DFT results

| compound | symmetry | case | observed | theory | computed bandgap energy [eV] |
|---|---|---|---|---|---|
| CsNaMnTe<sub>2</sub> | I-4m2 | - | - | HSE06 | 2.28 |
| Ba<sub>4</sub>SeS<sub>2</sub>Te | Pmmm | +1.5% [001] uniaxial strain, lateral dimensions fixed | - | HSE06 | 2.67 |
| Rb<sub>2</sub>ZrClI<sub>3</sub>Br<sub>2</sub> | Cm | - | - | PBEsol | 1.84 |
| AuCu<sub>2</sub>In | Pmmm | in the unit cell of AuAg<sub>2</sub>In | - | r2SCAN | 0.00 |
| BaMg<sub>2</sub>As<sub>2</sub>O<sub>8</sub> | R-3 | - | - | DD-r2SCANH | 7.71 |
| Cu<sub>3</sub>Al<sub>2</sub> | I4/mmm | - | Cu3Al2 (δ): band gap 0 eV (metallic, no gap) | r2SCAN+rVV10 | 0.00 |
| Al<sub>2</sub>SeSCl<sub>2</sub> | P-1 | - | - | HSE12+SOC | 5.08 |
| ZrSi<sub>2</sub>C<sub>3</sub> | Imm2 | - | - | HSE06 | 1.11 |
| InAl<sub>3</sub>P<sub>2</sub>As<sub>2</sub> | Amm2 | +3.6% [100] uniaxial strain, lateral dimensions fixed | - | HSE06 | 1.94 |
| Cs2Li2OIBr | I4mm | - | - | DSH | 4.72 |
| CoTeO | P4/nmm | - | - | PBEsol+DMFT | 0.00 |
| YGaF6 | R-3 | - | - | r2SCAN | 7.77 |
| Hf3TiBi2P2 | P3m1 | - | - | PBEsol+DMFT | 0.00 |
| Ba<sub>2</sub>Ca<sub>4</sub>HfO<sub>8</sub> | I4/mmm | - | - | revPBE0+SOC | 5.16 |
| Hf<sub>2</sub>ZrSe<sub>4</sub>S<sub>2</sub> | Cm | - | - | HSE06 | 1.35 |
| V<sub>6</sub>Cu<sub>3</sub>Ag | Amm2 | - | - | N12 | 0.00 |